BaZnO2 (barium zincate) (P3121), 3d core orbital of barium, reference: barium, in space group 229
functional: r²SCAN
binding energy from the valence band top: 778.36 eV
binding energy shift: -2.14 eV
initial state part of the shift: -3.96 eV
screening part of the shift: 1.82 eV